Calculated properties

formula  symmetry  method  result  expt.
Mg4CdSe5  P3m1  r2SCAN+rVV10  density ρ 3.78 g/cc; energy relative to competing phases 17 meV/atom; atomisation energy per atom 3.52 eV per atom  -
tetragonal Bi2Ba4O  No. 107  r2SCAN+rVV10  density ρ 6.28 g/cc; energy relative to competing phases -60 meV/atom; atomisation energy per atom 4.12 eV per atom  -
monoclinic TaMgLaCaO6  No. 7  r2SCAN+rVV10  density ρ 6.53 g/cc; energy relative to competing phases -25 meV/atom; atomisation energy per atom 6.83 eV per atom  -
hexagonal BaBF10P  No. 189  r2SCAN  density ρ 3.18 g/cc; energy relative to competing phases -13 meV/atom; atomisation energy per atom 4.87 eV per atom  -
monoclinic Ag4K2S3  No. 12  r2SCAN  density ρ 4.89 g/cc; energy relative to competing phases -1 meV/atom; atomisation energy per atom 3.05 eV per atom  -
monoclinic La2C2Se  No. 15  PBEsol  density ρ 6.02 g/cc; energy relative to competing phases -12 meV/atom; density of states at the Fermi energy 0.31 per eV per atom  -
chalcopyrite CdSiAs2  No. 122  r2SCAN  density ρ 5.04 g/cc; energy relative to competing phases -48 meV/atom; atomisation energy per atom 3.07 eV per atom  density 5.117 g/cm³ (chalcopyrite, X-ray)
CoNb4Se8  P63/mmc  r2SCAN  density ρ 6.63 g/cc; energy relative to competing phases -9 meV/atom; atomisation energy per atom 4.85 eV per atom; density of states at the Fermi energy 0.31 per eV per atom  -
triclinic NiCd15Si16N32  No. 1  r2SCAN  density ρ 5.84 g/cc; energy relative to competing phases 33 meV/atom; atomisation energy per atom 4.61 eV per atom  -
cubic Rh2MnO4  No. 227  r2SCAN+U+rVV10  density ρ 6.76 g/cc; energy relative to competing phases 0 meV/atom  -
Sr2Bi  I4/mmm  r2SCAN+rVV10  density ρ 5.49 g/cc; energy relative to competing phases 25 meV/atom; atomisation energy per atom 3.09 eV per atom; density of states at the Fermi energy 0.29 per eV per atom  density 5.75 g/cm³ (La2Sb type, X-ray diffraction)
B1 BeTe  -  HSE06  density ρ 6.00 g/cc; energy relative to competing phases 590 meV/atom  BeTe (zincblende, F-43m): density 5.09 g/cm³ (calculated (X-ray) density)
rhombohedral Ba2SrAs2O8  No. 166  r2SCAN  density ρ 5.35 g/cc; energy relative to competing phases 9 meV/atom; atomisation energy per atom 5.15 eV per atom  -
rhombohedral TbGa3B4O12  No. 155  r2SCAN  density ρ 5.22 g/cc; energy relative to competing phases 7 meV/atom  -
orthorhombic Ir3TiMg2  No. 65  r2SCAN  density ρ 12.71 g/cc; energy relative to competing phases -7 meV/atom; atomisation energy per atom 5.63 eV per atom; density of states at the Fermi energy 0.27 per eV per atom  -
Ti2NCl2 MXene  -  r2SCAN  density ρ 3.81 g/cc; atomisation energy per atom 5.24 eV per atom; density of states at the Fermi energy 0.32 per eV per atom  -
tetragonal ordered Mg0.5Hg0.25Cd0.25S  No. 121  r2SCAN  density ρ 4.23 g/cc; energy relative to competing phases 26 meV/atom; atomisation energy per atom 3.16 eV per atom  -
HfMnSi  Pnma  r2SCAN  density ρ 9.26 g/cc; energy relative to competing phases -89 meV/atom; atomisation energy per atom 5.48 eV per atom; density of states at the Fermi energy 0.24 per eV per atom  -
triclinic Ba3Sb2S7  No. 1  r2SCAN+rVV10  density ρ 3.95 g/cc; energy relative to competing phases 103 meV/atom; atomisation energy per atom 4.18 eV per atom  -
Sc11Ga20CrO48  P1  r2SCAN  density ρ 5.26 g/cc; energy relative to competing phases 69 meV/atom; atomisation energy per atom 5.65 eV per atom  -
cubic NiSi26C27  No. 216  r2SCAN  density ρ 3.30 g/cc; energy relative to competing phases 76 meV/atom; atomisation energy per atom 6.36 eV per atom; density of states at the Fermi energy 0.05 per eV per atom  -
orthorhombic Pb7Cu8PtHo8  No. 42  r2SCAN  density ρ 11.09 g/cc; energy relative to competing phases 97 meV/atom; density of states at the Fermi energy 0.36 per eV per atom  -
Ni2Te4Br  C2/m  r2SCAN+rVV10  density ρ 6.82 g/cc; energy relative to competing phases 130 meV/atom; atomisation energy per atom 3.22 eV per atom; density of states at the Fermi energy 0.42 per eV per atom  -
orthorhombic Be2Mo3B2  No. 71  r2SCAN  density ρ 7.64 g/cc; atomisation energy per atom 5.69 eV per atom; density of states at the Fermi energy 0.324 per eV per atom  -
kesterite-type SnMgCu2Se4  -  r2SCAN  density ρ 5.07 g/cc; energy relative to competing phases 21 meV/atom; atomisation energy per atom 3.47 eV per atom  SnMgCu2Se4 (tetragonal, I-42m): density 5.197 g/cm³ (polycrystal, calculated from X-ray cell)
triclinic Nb12Li11O36  No. 1  r2SCAN  density ρ 4.60 g/cc; energy relative to competing phases 29 meV/atom; atomisation energy per atom 6.09 eV per atom  -
trigonal ordered Ba3La2Ti2Ta0.25Nb1.75O15  No. 156  r2SCAN  density ρ 6.36 g/cc; energy relative to competing phases 29 meV/atom; atomisation energy per atom 6.69 eV per atom  -
monoclinic In7LuSe20  No. 8  r2SCAN+rVV10  density ρ 5.46 g/cc; energy relative to competing phases 80 meV/atom; atomisation energy per atom 3.28 eV per atom  -
Pd3Ge  I4/mcm  r2SCAN  density ρ 10.93 g/cc; energy relative to competing phases 21 meV/atom; atomisation energy per atom 4.46 eV per atom; density of states at the Fermi energy 0.15 per eV per atom  -
triclinic Mo15BiCa16O48  No. 1  r2SCAN+U  density ρ 5.21 g/cc; energy relative to competing phases 30 meV/atom  -
monoclinic Mg3SeS2  No. 9  r2SCAN+rVV10  density ρ 2.54 g/cc; energy relative to competing phases 48 meV/atom; atomisation energy per atom 3.95 eV per atom  -
monoclinic AlCd2BiO6  No. 14  r2SCAN+rVV10  density ρ 8.10 g/cc; energy relative to competing phases 27 meV/atom; atomisation energy per atom 4.31 eV per atom  -